DFT results

Compound; Case; Functional; Stockholder (Hirshfeld) charge on V [e]; Lowest Cl Hirshfeld atomic charge [e]; Most positive Hirshfeld charge on a single Cl atom [e]; Hirshfeld charge of the diethylamido group [e]; Hirshfeld ρs(V); Least positive Hirshfeld spin population of any chlorine atom
gaseous VCl3(NEt2); name: trichloro(diethylamido)vanadium; ωB97X-D3(BJ); 0.35; -0.17; -0.15; 0.15; 1.07; 0.02